When BiFeO3 (perovskite) is measured, the saturation moment per atom is 0.01 μB (in a saturating field, 5 K, weak ferromagnetism of canted antiferromagnet, epitaxial film, SQUID magnetometry).
Q: What does DFT-PBE give for rhombohedral bismuth iron oxide (at 3 GPa)?
A: The net spin moment is 0.0 Bohr magnetons per atom.

Q: What does DFT-r2SCAN give for a sheet of boron nitride (-1% biaxial strain in its plane)?
A: The elastic strain energy is 6.655 meV atom⁻¹ and the mean in-plane stress (σ<sub>xx</sub> + σ<sub>yy</sub>)/2 (negative in compression) is -3.878 N/m.

Task: estimate the r2SCAN+D3(BJ) result for Zr<sub>2</sub>CS<sub>2</sub> (#139) (on the lattice of Ti2CS2) (remark: doubtful).
Answer: mean density of states in a window of roughly ±0.2 eV centred on E<sub>F</sub> 0.073 states/eV per atom

In experiments on unstrained CuCo2S4 (carrollite, Fd-3m), the density is 4.85 g/cm³.
Q: What does DFT-PBE give for copper cobalt sulfide (#227) (+0.8% biaxial strain in the (001) plane)?
A: The calculated density is 4.789 g/cc, the average nearest-neighbor distance is 2.256 Å, the shortest S–X distance (X in the first shell) is 2.253 Å, the maximum first-shell S–neighbour separation r<sub>max</sub> is 2.275 Å and the strain perpendicular to the (001) plane is -0.754 %.

Q: What does DFT (LDA) give for the W-Pt-Ag-Al compound W<sub>12</sub>Pt<sub>2</sub>AgAl (#10)?
A: The mean density of states in a window of roughly ±0.4 eV centred on E<sub>F</sub> is 0.728 states/eV per atom.

Task: estimate the DFT (LDA) result for the Fe-Mn compound Fe<sub>4</sub>Mn (#166) (at 4.5 GPa).
Answer: calculated band gap 0.0 eV

Experiment gives In2Ge2O7 (C2/m) at ambient pressure a band gap of 4.43 eV.
Q: What does PBE0@PBE give for thortveitite-type indium digermanate (#12) (at 5 GPa)?
A: The calculated lowest direct bandgap is 4.497 eV.

Experimentally, unstrained ZnSe0.5Te0.5 (alloy, F-43m) has a band gap of 2.12 eV.
Task: estimate the DFT-r2SCAN result for Zn<sub>2</sub>SeTe (#160) (-3% biaxial strain in the (0001) plane).
Answer: calculated lowest direct bandgap 0.909 eV

Task: estimate the DFT-PBE result for cubic pyrochlore calcium pyrotantalate (remark: doubtful: it includes the strain energy of another functional's geometry).
Answer: enthalpy of formation -3.1 eV atom⁻¹

Q: What does GFN1-xTB (tight binding) give for alpha-gallium mononitride (+2% uniaxial strain along [1-100])?
A: The lowest zone-center optical phonon frequency (negative if imaginary) is 96.66 cm⁻¹.

Task: estimate the revTPSS result for Ba<sub>2</sub>CsAsCl<sub>2</sub> (#187).
Answer: electron band mass 0.36 m₀

Task: estimate the r2SCAN+rVV10 result for Ta3SnS8 (Imm2).
Answer: mean density of states in a window of roughly ±0.4 eV centred on E<sub>F</sub> 0.465 states/eV per atom

Task: estimate the BLYP result for yttrium bismuth chromium oxide (YBiCr<sub>2</sub>O<sub>6</sub>) (#146).
Answer: net spin moment 0.6 Bohr magnetons per atom

Task: estimate the DFT-r2SCAN result for Ge2SSe3 (C2) (-0.8% uniaxial strain along [001]).
Answer: average volume per atom 27 Å³ per atom

Q: What does DFT-r2SCAN give for tungsten ruthenium oxide (WRu<sub>3</sub>O<sub>8</sub>) (#47) (+1% biaxial strain in the (001) plane, other dimensions held)?
A: The average nearest-neighbor distance is 1.966 Å, the shortest Ru–X distance (X in the first shell) is 1.965 Å and the maximum first-shell Ru–neighbour separation r<sub>max</sub> is 2.044 Å.

Q: What does DFT-PBEsol give for LaSbTi2O6 (R3) (remark: doubtful)?
A: The net spin moment is 0.0 Bohr magnetons per atom.

Q: What does DFT-PBEsol give for lead aluminum zirconium oxide (PbAl<sub>2</sub>ZrO<sub>6</sub>) (#155)?
A: The calculated band gap is 2.2 eV.

Q: What does PET-OMAD-S (machine-learned potential) give for Sn4Ge3Si5 (Cm)?
A: The Debye characteristic temperature from elastic data is 268.5 K.

Q: What does DFT-PBEsol give for titanium tantalum aluminum carbide (Ti<sub>3</sub>Ta<sub>3</sub>Al<sub>2</sub>C<sub>4</sub>) (#156)?
A: The mean density of states in a window of roughly ±0.4 eV centred on E<sub>F</sub> is 0.340 states/eV per atom.

Task: estimate the SevenNet-0 (machine-learned potential) result for the W-Mo compound W<sub>5</sub>Mo<sub>2</sub> (#69) (+2.25% biaxial strain in the (100) plane, other dimensions held).
Answer: elastic strain energy 29.77 meV atom⁻¹ and direction-averaged in-plane stress σ<sub>ip</sub> (positive for tension) 12.29 GPa

Q: What does DFT-HSE06 give for a sheet of InB<sub>2</sub>N<sub>3</sub> (+0.75% uniaxial strain in its plane, at right angles to a shortest lattice vector)?
A: The ionisation energy is 5.9 eV.

Q: What does PET-MAD-S 1.6 (machine-learned potential) give for InGaAl2Sb4 (indium gallium aluminum antimonide) (P-4m2)?
A: The K<sub>0</sub> is 48 GPa.

Task: estimate the SevenNet-l3i5 (machine-learned potential) result for the Ta-Ti-Co compound Ta<sub>2</sub>TiCo<sub>9</sub> (#164).
Answer: lowest zone-center optical phonon frequency (negative if imaginary) 69.38 cm⁻¹

Task: estimate the DFT-r2SCAN result for hexagonal close-packed osmium (+2.25% biaxial strain in the (0001) plane, other dimensions held).
Answer: lowest zone-center optical phonon frequency (negative if imaginary) 161.7 cm⁻¹

Task: estimate the GFN1-xTB (tight binding) result for tin germanide (SnGe<sub>5</sub>) (#156) (at 3 GPa).
Answer: average volume per atom 25 Å³ per atom

Q: What does PBE+D3(BJ) give for InGa3SeS3 (P3m1)?
A: The lowest zone-center optical phonon frequency (negative if imaginary) is 18.90 cm⁻¹.

Task: estimate the DFT-PBE result for the W-Ti compound WTi (#74).
Answer: average volume per atom 16 Å³ per atom

In the lab, SrRuO3 (orthorhombic perovskite, Pnma) at ambient pressure shows a saturation moment per atom of 0.28 μB.
Task: estimate the DFT-PBE result for cubic monostrontium ruthenate (#221) (at 7.5 GPa) (remark: doubtful).
Answer: net spin moment 0.3 Bohr magnetons per atom

Q: What does DFT-PBE give for Ba2SrTi3O9 (Pmm2)?
A: The lattice parameter a is 3.974 Å, the lattice constant b is 11.92 Å, the length of lattice vector c is 4.147 Å, the calculated density is 5.491 g/cc, the average nearest-neighbor distance is 2.082 Å and the shortest Sr–X distance (X in the first shell) is 2.678 Å.

Task: estimate the DFT-PBEsol result for zirconium tungsten carbide (ZrWC<sub>2</sub>) (#123).
Answer: calculated density 11.03 g/cc, average nearest-neighbor distance 2.224 Å, lattice parameter a 3.181 Å, length of lattice vector c 4.449 Å and mean distance d<sub>avg</sub> of the 6 nearest atoms from the W site 2.241 Å

Q: What does MS2 give for barium aluminum hafnium oxide (BaAl<sub>2</sub>HfO<sub>6</sub>) (#123) (remark: doubtful: it includes the strain energy of another functional's geometry)?
A: The enthalpy of formation is -2.9 eV atom⁻¹.

When Sn3N4 (γ, spinel, Fd-3m) is measured, the shear modulus is 64 GPa (nanoindentation).
Task: estimate the PET-OMat-S (machine-learned potential) result for β-tritin tetranitride (#176).
Answer: modulus of rigidity (Hill average) 30.44 GPa, E<sub>VRH</sub> 83.61 GPa, C<sub>11</sub> 149.0 GPa, C<sub>12</sub> 98.80 GPa, C<sub>13</sub> 65.03 GPa and C<sub>33</sub> 241.2 GPa